{"compound": "gaseous Ru(C2H4)(CO)", "system": "name: carbonyl(ethylene)ruthenium", "method": "r2SCAN-D4//ωB97X-D3(BJ)", "remark": "not checked against measurements", "anion vertical electron detachment energy (VEDE) [eV]": 1.56}
{"compound": "Si", "system": "substitutional Sc impurity (Sc_{Si}), charge 0, spin 1/2, about Cs symmetry, nucleus: Si with 4 Si at 2.35 to 2.36 Å, 3.39 Å from the atom with the most spin, mean of 3 alike", "method": "DFT-HSE06", "remark": "sensitive to the k-mesh; rough, as it's sensitive to the k-mesh; the isotropic part lacks core polarization", "weakest principal silicon-29 hyperfine coupling [MHz]": -17.1, "²⁹Si hyperfine parameter A_2 (principal values ordered by magnitude) [MHz]": -18.3, "²⁹Si A-tensor eigenvalue of greatest magnitude [MHz]": -31.2}
{"compound": "NiP", "space_group": "Pbca", "system": "r2SCAN structure, axes a < c < b", "method": "PBEsol + Boltzmann transport with a constant relaxation time", "remark": "the same calculation in r2SCAN missed its lab check on Hall coefficients for a constant mean free path; the mean Hall coefficient's sign depends on the scattering that is assumed", "low-field Hall coefficient R_0 for H ∥ a at T = 295 K [×10⁻¹⁰ m³/C]": 4.15, "normal Hall coefficient at 295 K (low field along b, negative for n-type conduction) [×10⁻¹⁰ m³/C]": -0.115, "initial slope dρ_H/dB of the ordinary Hall resistivity at 295 K for B ∥ c (negative if electron-like) [×10⁻¹⁰ m³/C]": -8.71, "ordinary Hall effect (OHE) coefficient averaged over orientations at 295 K (weak field, negative for electrons) [×10⁻¹⁰ m³/C]": -1.56}
{"compound": "amorphous SiO2 on amorphous InGaZnO4", "system": "O atom (bonded to 1 H at 1.00 Å, 1 Si at 1.68 Å and 1 Ga at 2.15 Å; bonded to the added H; 0.6 Å into the amorphous InGaZnO4 from the interface) at interstitial H (charge +1; at the interface) in a stack", "method": "r2SCAN ΔSCF on HSE06 geometries", "remark": "atoms' shifts narrowly missed their lab check; one small model of the interface; includes a wider rearrangement of the stack", "O 1s XPS peak shift toward higher binding energy from the average position inside the amorphous InGaZnO4 before the defect is introduced [eV]": 1.99}
{"compound": "gas-phase reaction Ba(MeCp)2 → Ba(MeCp) + MeCp", "method": "ωB97M(2)//PBE0-D3(BJ)", "remark": "not checked against measurements", "bond dissociation enthalpy (BDE) at 298 K [kJ/mol]": 360.5}
{"compound": "a-InGaZnO4 (low density, 4.75 g/cc)", "system": "O atom (bonded to 2 Ga and 1 Zn; 2.79 Å from the defect) at an O vacancy holding one H (charge +1; as H on metal; the missing O was bonded to 2 In and 1 Ga; nearest metals Ga at 1.7 Å, In at 2.0 Å, In at 2.4 Å, Ga at 3.3 Å and Zn at 3.8 Å)", "method": "HSE06 on r2SCAN geometries", "remark": "such values missed their lab check; a learned potential made the glass", "C_Q(¹⁷O) [MHz]": 5.59}
{"compound": "gas-phase dissociation GaMe2(NiPr2)⁺ → GaMe(NiPr2) + CH3⁺", "method": "ωB97M-V//ωB97X-D3(BJ)", "remark": "not checked against measurements", "energy of dissociation at 0 K [eV]": 6.03}
{"compound": "gas-phase reaction Hf(NMe2)3(OiPr) → Hf(NMe2)3(OH) + propene", "method": "transition-state theory on r2SCAN-D4//PBE0-D3(BJ)", "remark": "not checked against measurements", "log10 of the first-order rate coefficient at the high-pressure limit, in s⁻¹, at 200 °C": -14.2, "log10 of the first-order rate coefficient at the high-pressure limit, in s⁻¹, at 300 °C": -9.3, "log10 of the first-order rate coefficient at the high-pressure limit, in s⁻¹, at 400 °C": -5.9}
{"compound": "the aqueous equilibrium [Co(H2O)6]²⁺ + C3H5O3⁻ ⇌ [Co(C3H5O3)(H2O)5]⁺ + H2O", "system": "ligand, in any protonation state: L-lactate", "method": "PBE0-D3(BJ)/SMD//B3LYP-D4 with 12 explicit outer waters", "remark": "the same calculation in ωB97M-V/SMD missed its lab check; the method's mean absolute error on like measurements is 2.2 log units", "log10 of the stability constant at 25 °C": 4.2}
{"compound": "AlN", "system": "Fe interstitial defect (Fe_{i}), charge +1, 3 unpaired electrons, no free-carrier scattering, 1e20 defects/cm³", "method": "HSE06 (partly with r2SCAN force constants) + T-matrix and Boltzmann transport", "remark": "the same calculation in r2SCAN missed its lab check on dopants that give free carriers; the defect's scattering is probably a little low; leaves out scattering by the defect's spin or reorientation", "mean defect scattering rate of 2 THz phonons [ns⁻¹]": 0.79, "mean defect scattering rate of 3 THz phonons [ns⁻¹]": 5.5, "mean defect scattering rate of 4 THz phonons [ns⁻¹]": 32, "mean defect scattering rate of 6 THz phonons [ns⁻¹]": 190, "mean defect scattering rate of 8 THz phonons [ns⁻¹]": 120, "mean defect scattering rate of 12 THz phonons [ns⁻¹]": 140}
{"compound": "TaI adsorbed on (10-11)-oriented ε-TaN terminated by nitrogen atoms", "method": "rev-vdW-DF2", "Bader charge on the adsorbate (net) [e]": 0.68, "adsorption-induced work function change at a coverage of one adsorbate per 1.12 nm² [eV]": 0.41, "highest-frequency harmonic mode of the adsorbate [1/cm]": 226}
{"compound": "amorphous In-Ga-Zn oxide (In:Ga:Zn = 2:1:1)", "system": "In atom (bonded to 5 O; 2.76 Å from the defect) at an O vacancy holding two H (charge +2; as one H on metal and a hydroxyl; the missing O was bonded to 3 In; nearest metals In at 1.9 Å, In at 2.1 Å, In at 2.3 Å, In at 3.1 Å and Ga at 3.3 Å)", "method": "LAK on r2SCAN geometries", "remark": "such values missed their lab check, which had only other elements; a learned potential made the glass", "¹¹⁵In C_Q [MHz]": -206}
{"compound": "oxygen interstitial defect in amorphous In-Ga-Zn oxide of metal composition In:Ga:Zn = 3:1:1", "system": "at a site where it rests at charge 0 as a peroxide ion, with O bonded to Ga at 1.97 Å, In at 2.19 Å, and O bonded to Zn at 2.01 Å, In at 2.20 Å", "method": "DFT-r2SCAN", "remark": "a learned potential made the glass; not checked against measurements, and a related check on crystals missed; the RPA puts such levels lower in energy; one site in one model", "(0/−2) level's depth below the conduction band minimum [eV]": 0.33}
{"compound": "surface reaction CH3C(C)C(CH2)(CH3)O(ads) + O(ads) → CH3C(C)C(CH)(CH3)O(ads) + OH(ads) on Ru(0001)", "method": "harmonic transition-state theory on RPBE//rev-vdW-DF2", "200 °C forward rate constant per site at unit coverages, log10(k/s⁻¹)": -3.2, "300 °C forward rate constant per site at unit coverages, log10(k/s⁻¹)": -0.3, "400 °C forward rate constant per site at unit coverages, log10(k/s⁻¹)": 1.7, "log10 k_b (s⁻¹ per site, unit coverages) at 300 °C": 4.0}
{"compound": "(CH3)3CN-precovered Mo(110) (2.9 (CH3)3CN per nm²) with adsorbed Si2H6", "system": "1.75 nm² cell", "method": "rev-vdW-DF2", "remark": "it may split as it lands", "Bader charge on the adsorbate (net) [e]": 0.00, "work function shift upon adsorption [eV]": 0.09, "highest-frequency harmonic mode of the adsorbate [1/cm]": 2161}
{"compound": "amorphous Al2O3 with 7.2×10¹⁴ OH/cm²", "system": "Mo(CO)6 adsorbed on a full inhibitor layer of iodoethane (bound by EtI + H* → C2H5* + HI; 4.5 per nm²), less one molecule per cell,, 1.11 nm² cell, gas at 10 Pa", "method": "transition-state theory on ωB97M-V//r2SCAN+rVV10", "remark": "not checked against measurements; one patch of a glass that a learned potential made; the slab has a lower form; with estimated vibrations", "log10 θ_eq of the intact molecule at 250 °C, neglecting reactions": -7.1}
{"compound": "NH3(a) + O(a) → NH2(a) + OH(a) on NbSi2(10-12) (Si-terminated)", "method": "rev-vdW-DF2", "remark": "this method missed its lab check; the surface itself rearranges; the barrier may be too low, as DFT didn't follow the whole path", "energy barrier measured from the isolated adsorbed reactants [eV]": 0.68}
{"compound": "H + Sb system (two neutral atoms in free space)", "system": "lowest electronic state found, spin-unrestricted", "method": "scalar-relativistic r2SCAN", "excess of α over β electrons at an interatomic distance of 0.05 Å": 2, "excess of α over β electrons at an interatomic distance of 0.07 Å": 2, "excess of α over β electrons at an interatomic distance of 0.1 Å": 2, "excess of α over β electrons at an interatomic distance of 0.125 Å": 2, "excess of α over β electrons at an interatomic distance of 0.15 Å": 2, "excess of α over β electrons at an interatomic distance of 0.2 Å": 2}
{"compound": "gas-phase dissociative ionization e⁻ + WOCl4(OMe2) → WCl4(OMe2)⁺ + O + 2 e⁻", "method": "PBE0-D3(BJ)//ωB97X-D3(BJ)", "remark": "not checked against measurements", "thermochemical threshold E_th(0 K) [eV]": 13.20}
{"compound": "hydrogenated amorphous silicon carbonitride (SiCN:H) with 39% H (modelled as Si36N22C28H54)", "system": "reaction Si-CH3 + NH3 → Si-NH2 + CH4 of one molecule with one Si-CH3 bond, at one 1.87 Å bond picked as typical, with the attacked Si bonded to 2 N and 2 C, and the leaving C to 3 H and 1 Si at angles of 110°, 111° and 113° to the bond", "method": "r2SCAN+rVV10", "remark": "not checked against measurements; the glass is a bond-switching model", "E(pre-reaction complex) − E(empty glass) − E(free molecule) [eV]": 0.26}
{"compound": "gas-phase ion-pair formation e⁻ + MeSO3H → SO2(OH)⁻ + CH3⁺ + e⁻", "system": "parent molecule: methanesulfonic acid", "method": "ωB97M-V//ωB97X-D3(BJ)", "remark": "not checked against measurements", "thermochemical threshold E_th(0 K) [eV]": 9.76}
{"compound": "Cu(100) with 3.9 Cl per nm² on its terrace", "system": "etch step *CuCl + *Cl → CuCl2(g) (the Cu is an adatom, and takes Cl from the terrace), 1.01 nm² cell", "method": "r2SCAN+rVV10", "remark": "not checked against measurements; a higher saddle may lie on the way; the open-shell product is less sure", "effective barrier including desorption, defined as the largest rise from any state to a later state [eV]": 3.80}
{"compound": "the reaction Ti(NH3)CpCl3* → TiCpCl3* + NH3* on N/Ti-terminated TiN(100)", "method": "optB88-vdW//rev-vdW-DF2", "remark": "the same calculation in rev-vdW-DF2 missed its lab check", "activation energy from the adsorbed reactant [eV]": 0.27}
{"compound": "S-covered Ni(100) at a coverage of 8.3 S atoms/nm², starting from the clean surface", "system": "0.96 nm² cell", "method": "rev-vdW-DF2//r2SCAN+rVV10", "remark": "its electronic state is in doubt; r2SCAN+rVV10 missed its lab check on level shifts", "Φ [eV]": 5.26, "work function change upon surface modification [eV]": 0.07}
{"compound": "gas-phase ion-pair formation e⁻ + SiF3(NMe2) → SiF2(NMe2)⁺ + F⁻ + e⁻", "method": "r2SCAN-D4//ωB97X-D3(BJ)", "remark": "not checked against measurements", "thermochemical threshold E_th(0 K) [eV]": 10.73}
{"compound": "H_i in the interfacial region of HfO2 on Si(001)", "system": "7.9 Å into the Si from interface 2, the lower (001) face of Si against HfO2, bonded to 2 Si at charge +1, bonded to 1 Si at charge -1", "method": "DFT-HSE06", "remark": "one site in one model; a metastable level; its depth differs with its charge; this method missed its lab check; includes rebonding", "unrelaxed charge transition level (0 → +1, initial-state geometry) with respect to the valence band top of Si [eV]": 0.76, "reorganization energy in the final charge state, q = 0 → +1 [eV]": 0.14, "configuration coordinate displacement ΔQ for the +1/0 transition [amu^½ Å]": 7.6}
{"compound": "gaseous ClF5⁻", "system": "doublet, anion of: chlorine pentafluoride", "method": "ωB97X-D3(BJ)", "ZPVE [eV]": 0.264, "ω_min (harmonic) [1/cm]": 150, "largest harmonic wavenumber [1/cm]": 621}
{"compound": "CsCl-type RhAl(110) / CsCl-type IrAl(110) junction", "system": "listed from the bottom up, strained by up to 0.3%, close-packed rows parallel", "method": "LAK + Landauer transport", "remark": "the same calculation in r2SCAN missed its lab check on sharp joins of pure metals; an idealized interface", "RA [fΩ m²]": 2.45, "mode-averaged reflection probability of electrons injected from the bottom RhAl electrode [%]": 53.1, "⟨R⟩ from the top IrAl side [%]": 36.6, "specific Landauer conductance (per unit area) [×10¹⁵ S/m²]": 0.1832}
{"compound": "the fourth transition state in the aqueous cleavage of the Ge-O bond of GeCl3-OGeH3 (a cluster model of GeO2) by H2O2 (keeping its O-O bond)", "system": "3 further explicit waters, etchant at 1 mol/L, associative path; at this point: Ge-O forms", "method": "ωB97M-V/SMD//B3LYP-D4", "Ge–O(leaving group) Wiberg bond index": 0.46, "q_IAO(central Ge) [e]": 1.26, "leaving-oxygen IAO charge [e]": -0.76, "Ge-O WBO (bond being formed)": 0.05}
{"compound": "t-Hf0.5Zr0.5O2 (P42/nmc)", "system": "clamped to the polar phase's (011) plane at -3% biaxial strain, in its own lowest orientation, one quasi-random Hf16Zr16O64 cell", "method": "r2SCAN+rVV10", "remark": "the tetragonal cell is distorted, and is tetragonal only on average", "effective coordination number (ECN) of Hf": 6.3, "average length of bonds to Hf [Å]": 2.116, "effective coordination number (ECN) of Zr": 6.5, "average length of bonds to Zr [Å]": 2.133, "effective coordination number (ECN) of O": 3.3, "average length of bonds to O [Å]": 2.127}
{"compound": "complexation reaction [WO2(H2PO4)(OH)(H2O)2] + H3PO4 ⇌ [WO(H2PO4)2(OH)2(H2O)] + H2O in aqueous medium", "system": "ligand, in any protonation state: phosphate", "method": "ωB97M-V/C-PCM//B3LYP-D4 with no outer waters", "remark": "not checked against measurements, and ωB97M-V/SMD's mean absolute error on binding constants is 8.1 log units", "log K at 25 °C": 2.1}
{"compound": "C", "space_group": "Fd-3m", "system": "substitutional Ir impurity (Ir_{C}), charge +1, no free-carrier scattering", "method": "PBEsol (partly with r2SCAN force constants) + T-matrix and Boltzmann transport", "remark": "the same calculation in r2SCAN missed its lab check on dopants that give free carriers; rough, as it's largely extrapolated to long waves; from a small supercell, whose images affect the defect strongly", "κ_L at 300 K with 1 × 10²¹ defects/cm³ [W/m·K]": 92.0}